PdCa₂O₄ in Pbam / r²SCAN / bulk modulus B0 126 GPa
Bi₃SnNa₂ in Pmn2₁ / r2SCAN+rVV10 / E_f -0.2 eV/atom
SrAs₂O₆ in P3̄1m / HSE06 / HSE06 conduction-band complexity factor 1 / me* (HSE06, lightest direction) 0.42 m_0 / effective mass m* of electrons along the axis of largest mass from the HSE06 hybrid functional 0.61 m_0 / smallest HSE06-calculated vertical energy difference between the electron band and the next band near the CB edge 1.85 eV / assured electron complexity factor (HSE06) 1 / assured HSE06 electron DOS effective mass 0.46 m_0
WO₃ in I4₁md / r2SCAN+U (remark: without LO-TO splitting) / ω_max(Γ) 1004 cm⁻¹
AlBe₂LiS₄ in Pna2₁ / r²SCAN / bulk modulus B0 73 GPa
MgCs₂Sb in R3m / r²SCAN / E_f -0.4 eV/atom
CdHgTl₂Li₂S₄ in P4̄m2 / r²SCAN / net magnetic moment μ 0.0 μ_B/atom
WBi₂Ag₂O₇ in Cc / optB86b-vdW / E_f -1.4 eV/atom
W₂Li₃N₄ in P6̄m2, (0001) face / r²SCAN / γ_surf 0.2 J/m²
GaNi₈Co₇ in Pmm2, (001) face / r²SCAN / γ_surf 2.1 J/m²
Al₃Ni₄Si₅ in P4̄3m / r2SCAN, from the optical spectrum / Drude plasma frequency 6.48 eV
ZnMgAsI in P3m1 / r²SCAN / ρ 4.86 g cm⁻³ / cohesive energy 2.47 eV/atom